harmonic transition-state theory on optB88-vdW//rev-vdW-DF2 run on reaction Sc(CH3CH(CH2)CH3)Cp2* → Sc(CH3C(CH2)CH3)Cp2* + H* on Al/Sc-terminated Al3Sc(111) (remark: the same calculation in rev-vdW-DF2 missed its lab check on barriers) finished: log10 of the backward rate constant in site⁻¹ s⁻¹ at 300 °C and unit coverages = 8.4
harmonic transition-state theory on optB88-vdW//rev-vdW-DF2 run on bond-breaking step that turns adsorbed SiCl3CH2CHCH2 into adsorbed SiCl2CH2CHCH2 plus chlorine adatom on Co/Si-terminated CoSi(100) (remark: the same calculation in rev-vdW-DF2 missed its lab check on barriers; DFT didn't follow the whole path) finished: log10 of the backward rate constant in site⁻¹ s⁻¹ at 300 °C and unit coverages = -0.2, log10 γ at 300 °C, γ = reaction probability per gas-surface collision = 0.0
harmonic transition-state theory on rev-vdW-DF2 run on the reaction WHBr4* → WBr4* + H* on W(110) (remark: this method missed its lab check on barriers; only an estimate, as no saddle converged; a reactant or product has no intact minimum) finished: log10 of the backward rate constant in site⁻¹ s⁻¹ at 300 °C and unit coverages = 5.8
harmonic transition-state theory on r²SCAN+rVV10//rev-vdW-DF2 run on reaction WCl6* + SiI3* → WCl5* + SiClI3* on the Si-terminated tetragonal WSi2(112) surface (remark: the same calculation in rev-vdW-DF2 missed its lab check on barriers; an adsorbate has partly split; only an estimate, as no saddle converged; further bonds break past the saddle) finished: log10 of the backward rate constant in site⁻¹ s⁻¹ at 300 °C and unit coverages = -0.8
harmonic transition-state theory on optB88-vdW//rev-vdW-DF2 run on the reaction Nb(CO)4* → Nb(CO)3* + CO* on Si-terminated NbSi2(10-12) (remark: the same calculation in rev-vdW-DF2 missed its lab check on barriers) finished: log10 of the backward rate constant in site⁻¹ s⁻¹ at 300 °C and unit coverages = 4.0
harmonic transition-state theory on RPBE//rev-vdW-DF2 run on C2H6(a) → 2 CH3(a) over Mo(321) finished: log10 of the backward rate constant in site⁻¹ s⁻¹ at 300 °C and unit coverages = -10.7, log10 γ at 300 °C, γ = reaction probability per gas-surface collision = -18.0
harmonic transition-state theory on r²SCAN+rVV10//rev-vdW-DF2 run on dissociation of Al(CH3CH(CH2)CH3)2(Me-amd)* into Al(CH3CH(CH2)CH3)2* and Me-amd* on Al/Co-terminated CoAl(110), Me-amd: N,N'-dimethylacetamidinate (remark: the same calculation in rev-vdW-DF2 missed its lab check on barriers; the slab's lower magnetic state isn't used) finished: log10 of the backward rate constant in site⁻¹ s⁻¹ at 300 °C and unit coverages = 6.5, log10 γ at 300 °C, γ = reaction probability per gas-surface collision = 0.0
harmonic transition-state theory on r²SCAN+rVV10//rev-vdW-DF2 run on the reaction AlHCl* → AlH* + Cl* on Al/Ir-terminated IrAl(110) (remark: the same calculation in rev-vdW-DF2 missed its lab check on barriers) finished: log10 of the backward rate constant in site⁻¹ s⁻¹ at 300 °C and unit coverages = 11.3
harmonic transition-state theory on rev-vdW-DF2 run on reaction Ru(acac)2(CO)2* → Ru(CH3C(O)CHC(CH2)O)(acac)(CO)2* + H* on Ru(0001) precovered with 15.7 Si per nm², 1.59 nm² cell, acac: acetylacetonate (remark: this method missed its lab check on clean surfaces' barriers; an adsorbed state may be short-lived; the search may have missed a lower arrangement of the layer; the barrier may be too low, as DFT didn't follow the whole path) finished: log10 of the backward rate constant in site⁻¹ s⁻¹ at 300 °C and unit coverages = -10.1
harmonic transition-state theory on RPBE//rev-vdW-DF2 run on decomposition of adsorbed SiH3N(CH3)2 to adsorbed SiH2N(CH3)2 and adsorbed H on the silicon-terminated (10-11) face of hexagonal MoSi2 (remark: the surface itself rearranges) finished: log10 of the backward rate constant in site⁻¹ s⁻¹ at 300 °C and unit coverages = -2.0
harmonic transition-state theory on r²SCAN+rVV10//rev-vdW-DF2 run on Al(CH3CH(CH2)CH3)3* + Ti(CH3)Cl3* → Al(CH3CH(CH2)CH3)3Cl* + Ti(CH3)Cl2* on the Al-terminated γ-TiAl(110) surface (remark: the same calculation in rev-vdW-DF2 missed its lab check on barriers; the energy of spin polarization is rev-vdW-DF2's; the saddle is only one stage's, and another may be higher; DFT didn't follow the whole path; the slab's lower magnetic state isn't used) finished: log10 of the backward rate constant in site⁻¹ s⁻¹ at 300 °C and unit coverages = 11.1
harmonic transition-state theory on rev-vdW-DF2 run on SiBrI2_ads → SiBrI_ads + I_ads on silicon-terminated TaSi2(10-12) (remark: this method missed its lab check on barriers; the surface itself rearranges) finished: log10 of the backward rate constant in site⁻¹ s⁻¹ at 300 °C and unit coverages = 8.3
harmonic transition-state theory on RPBE//rev-vdW-DF2 run on the reaction SiF3CH3* → SiF2CH3* + F* on Ni-terminated δ-Ni2Si(100) (axes b < a < c) (remark: the saddle is mainly another motion than the bond's breaking) finished: log10 of the backward rate constant in site⁻¹ s⁻¹ at 300 °C and unit coverages = 4.3, log10 γ at 300 °C, γ = reaction probability per gas-surface collision = -16.0
harmonic transition-state theory on rev-vdW-DF2 run on the reaction SiH3OC(CH3)(CHC(CH3)(O))* → SiH2OC(CH3)(CHC(CH3)(O))* + H* on Si-terminated PtSi(011) (axes b < a < c) (remark: this method missed its lab check on barriers) finished: log10 of the backward rate constant in site⁻¹ s⁻¹ at 300 °C and unit coverages = 1.7, log10 γ at 300 °C, γ = reaction probability per gas-surface collision = 0.0
harmonic transition-state theory on optB88-vdW//rev-vdW-DF2 run on the reaction Mo(NH2)Cl* → MoCl* + NH2* on Mo/N-terminated β-Mo2N(001) (remark: the same calculation in rev-vdW-DF2 missed its lab check on barriers) finished: log10 of the backward rate constant in site⁻¹ s⁻¹ at 300 °C and unit coverages = 8.9
harmonic transition-state theory on optB88-vdW//rev-vdW-DF2 run on CH3NCH_ads → CH2NCH_ads + H_ads on silicon-terminated NiSi2(111) (remark: the same calculation in rev-vdW-DF2 missed its lab check on barriers; the surface itself rearranges) finished: log10 of the backward rate constant in site⁻¹ s⁻¹ at 300 °C and unit coverages = 6.2